SiSe2 (space group I-42d) / PBEsol / single-crystal elastic constant C44: 26.68 GPa / maximum zone-centre vibrational frequency of the computational cell: 442.9 cm⁻¹ / ν_VRH: 0.226 / longitudinal acoustic velocity (polycrystalline average): 3.270 km/s / speed of sound (shear waves, polycrystal): 1.946 km/s / elastic Debye temperature θ_D: 218.1 K
Co2LaMgP2 (space group P-3m1) / PET-OMat-S (machine-learned potential) / single-crystal elastic constant C44: 69.20 GPa / ν_VRH: 0.262 / longitudinal acoustic velocity (polycrystalline average): 5.734 km/s / speed of sound (shear waves, polycrystal): 3.258 km/s / elastic Debye temperature θ_D: 429.4 K
MgGa2 (space group R-3m) / HSE06 / single-crystal elastic constant C44: 24.90 GPa
Ti2ZrNb3N6 (space group P4/mmm) / PET-OMat-S (machine-learned potential) / single-crystal elastic constant C44: 76.82 GPa / ν_VRH: 0.305 / longitudinal acoustic velocity (polycrystalline average): 7.672 km/s / speed of sound (shear waves, polycrystal): 4.065 km/s / elastic Debye temperature θ_D: 611.4 K
AgCuLa2Ge2 (space group P-6m2) / MACE-MPA-0 (machine-learned potential) / single-crystal elastic constant C44: 33.99 GPa / ν_VRH: 0.276 / longitudinal acoustic velocity (polycrystalline average): 3.931 km/s / speed of sound (shear waves, polycrystal): 2.187 km/s / elastic Debye temperature θ_D: 252.8 K
K4Sr4AsPBi2 (space group I4mm) / MACE-MPA-0+D3(BJ) (machine-learned potential) / single-crystal elastic constant C44: 4.22 GPa / ν_VRH: 0.319 / longitudinal acoustic velocity (polycrystalline average): 2.775 km/s / speed of sound (shear waves, polycrystal): 1.431 km/s / elastic Debye temperature θ_D: 141.7 K
SnVAsO6 (space group P312) / HSE06 (remark: not the ground state) / single-crystal elastic constant C44: 129.7 GPa / maximum local spin moment: 1.612 μB / ν_VRH: 0.284 / longitudinal acoustic velocity (polycrystalline average): 7.844 km/s / speed of sound (shear waves, polycrystal): 4.308 km/s / elastic Debye temperature θ_D: 657.4 K
AuCa2N (space group R-3m) / PET-MAD-S 1.6 (machine-learned potential) / single-crystal elastic constant C44: 31.43 GPa / ν_VRH: 0.272 / longitudinal acoustic velocity (polycrystalline average): 4.175 km/s / speed of sound (shear waves, polycrystal): 2.335 km/s / elastic Debye temperature θ_D: 284.8 K
YTlSTe (space group R3m) / PET-MAD-S 1.6 (machine-learned potential) / single-crystal elastic constant C44: 8.68 GPa / ν_VRH: 0.289 / longitudinal acoustic velocity (polycrystalline average): 2.853 km/s / speed of sound (shear waves, polycrystal): 1.554 km/s / elastic Debye temperature θ_D: 164.5 K
ilmenite-type SnMgO3 (space group R-3) / PET-OMAD-S (machine-learned potential) / single-crystal elastic constant C44: 71.04 GPa / maximum zone-centre vibrational frequency of the computational cell: 609.8 cm⁻¹ / ν_VRH: 0.281 / longitudinal acoustic velocity (polycrystalline average): 6.687 km/s / speed of sound (shear waves, polycrystal): 3.694 km/s / elastic Debye temperature θ_D: 545.3 K
Zn2Cd4Se5Te (space group P3m1) / Stillinger-Weber (force field) / single-crystal elastic constant C44: 25.02 GPa / ν_VRH: 0.287 / longitudinal acoustic velocity (polycrystalline average): 4.082 km/s / speed of sound (shear waves, polycrystal): 2.232 km/s / elastic Debye temperature θ_D: 247.6 K
HgYO6I (space group P312) / MACE-MPA-0 (machine-learned potential) / single-crystal elastic constant C44: 54.04 GPa / ν_VRH: 0.337 / longitudinal acoustic velocity (polycrystalline average): 5.190 km/s / speed of sound (shear waves, polycrystal): 2.571 km/s / elastic Debye temperature θ_D: 355.1 K